First-principles data

We ran HSE06 on the (010) surface plane of Au3Sb2 (space group Ibam) (17.0 Å film) and found that its work function is 4.54 eV.

We ran PBEsol on the (110) surface plane of YAg2In (space group Fm-3m) (7.3 Å film) and found that its work function is 3.84 eV.

When a (100) film of LaIrSn3 (about 10 Å thick (on the ordered crystal's own axes), with Al for the outermost Sn) is calculated with PBEsol, the work function is 3.95 eV.

We ran r2SCAN+D3(BJ)+SOC on the (11-20) surface plane of MoRuGe (space group P-6m2) (8.4 Å film) and found that its work function is 4.65 eV.

When the (10-10) surface plane of CoSn8 (space group P-62m) (6.9 Å film) is calculated with HSE06, the work function is 4.14 eV.

When a sheet of Ti2Mo3S10 (space group Cm) (2 layers) is calculated with r2SCAN+D3(BJ), the work function is 6.21 eV.

We ran PBEsol on the (101) surface plane of ScTi4Rh5 (space group P4/mmm) (11.7 Å film) and found that its work function is 3.89 eV.

When the (11-20) surface plane of Sr2NiCu3Si2 (space group P3m1) (10.2 Å film) is calculated with HSE03, the work function is 3.33 eV.

We ran PBEsol on the (001) surface plane of PtAu4Ag4 (space group I4/mmm) (8.2 Å film) and found that its work function is 4.87 eV.

We ran optPBE-vdW on the (311) surface plane of α-polonium (6.0 Å film) and found that its work function is 4.74 eV.

When the (001) surface plane of BaNiGe (space group Cmce) (11.6 Å film) is calculated with HSE06 (remark: doubtful: this k-mesh is coarse for a metal), the work function is 3.83 eV.

When the (110) surface plane of MgPtCuIn (space group F-43m) (4.5 Å film) is calculated with HSEsol, the work function is 3.83 eV.

We ran r2SCAN on the (110) surface plane of Y4TaN5 (space group I4) (15.8 Å film) and found that its work function is 2.65 eV.

We ran PBEsol on the (110) surface plane of Zr5MoRh4 (space group P4/mmm) (9.3 Å film) and found that its work function is 4.01 eV.

We ran r2SCAN on the (101) surface of Ta4IrCo (space group P4/mcc) (5.9 Å film) and found that its work function is 4.33 eV.

When the (100) surface plane of WAg (space group Cmme) (9.4 Å film) is calculated with HSE06, the work function is 3.94 eV.

We ran PBEsol on the (110) surface plane of Ta3WMn2 (space group P4/mmm) (8.7 Å film) and found that its work function is 4.75 eV.

We ran AM05 on a sheet of NbMo2Se4Te2 (remark: doubtful: the cell's symmetry or starting geometry may have kept it from a lower structure) and found that its work function is 5.10 eV.

When the (110) surface plane of CmO2 (space group Fm-3m) (9.5 Å film) is calculated with LDA+U (remark: doubtful), the work function is 5.15 eV.

When the (110) surface of Ag3CuAl3 (space group I4mm) (6.3 Å film) is calculated with HISS, the work function is 4.43 eV.

We ran PBEsol on the (100) surface plane of IrPd2Zn5 (space group I4/mmm) (3.9 Å film) and found that its work function is 4.34 eV.

We ran r2SCAN on the (100) surface plane of Au2Ag (space group Cmcm) (4.1 Å film) (remark: doubtful) and found that its work function is 4.84 eV.

We ran r2SCAN on the (010) surface plane of gersdorffite-Pca21 (nickel arsenide sulfide) (5.6 Å film) and found that its work function is 4.90 eV.

When a sheet of CrSb3S8 (space group R-3m) (2 layers) is calculated with rVV10, the work function is 5.74 eV.